Computed values

## ZnCo2Ge(110) surface [P4/mmm], 4.0 Å film
v2-sregTM results
work function Φ: 4.6 eV

## Ga4CuCo5(110) surface [P4/mmm], 8.0 Å film
BEEF-vdW results
remark: doubtful
work function Φ: 4.9 eV

## SnPd2Sc2(100) surface [P4/mbm], 3.7 Å film
r2SCAN meta-GGA results
work function Φ: 4.1 eV

## Ni2Cr(001) surface [I4/mmm], 21.3 Å film
r2SCAN+rVV10 results
work function Φ: 4.5 eV

## AuK2Cs3As2(11-20) surface [R-3m], 8.9 Å film
N12 results
remark: doubtful
work function Φ: 1.9 eV

## Ni5Pt2Fe2, (100) surface slab, about 12 Å thick (on the ordered crystal's own axes)
GGA-PBEsol results
work function Φ: 5.1 eV

## Al2Rh3W, (101) surface slab, about 11 Å thick ({301} on the underlying tetragonal axes), with Ti for the outermost Al
r2SCAN meta-GGA results
work function Φ: 3.7 eV

## Ga4Cr2Sc(101) surface [I4/mmm], 7.8 Å film
GGA-PBEsol results
remark: doubtful
work function Φ: 4.7 eV

## IrZrP(10-10) surface [P-62m], 11.0 Å film
HSE06 hybrid DFT results
work function Φ: 3.2 eV

## Cu2In [Cmcm], (001) surface, 6.4 Å film
BEEF-vdW results
work function Φ: 4.5 eV

## PtTeSe4, Li replacing Pt in a sheet, 25% Li
HSE06 hybrid DFT results
remark: doubtful
work function Φ: 5.5 eV

## SnAu2Ba2(100) surface [Immm], 7.1 Å film
HSE06 hybrid DFT results
work function Φ: 2.7 eV